DFT results

Q: What does MACE-MPA-0 (machine-learned potential) give for LiAgSO4 in I-4?
A: The bulk modulus B is 40 GPa.

Q: What does DFT (PBEsol) give for CeNiSb2 in P4/nmm?
A: The mean density of states in a window of roughly ±0.4 eV centred on E_F is 2.065 states/eV per atom.

Task: estimate the MS0 result for Ti5Ru7 in P-3m1 (remark: doubtful: it includes the strain energy of another functional's geometry).
Answer: E_form -0.33 eV per atom

Task: estimate the r2SCAN meta-GGA result for Ru replacing vanadium (Ru_V) in Cu3V2O8 in P21/c (substitution level 1/4) (remark: not the ground state; doubtful).
Answer: theoretical largest gap near E_F 0.345 eV and theoretical energy separation between the highest filled and lowest empty states 0.000 eV
When undoped Cu3V2O8 (phase not stated) is measured, the band gap is 2.28 eV (hydrothermal synthesis with PVP).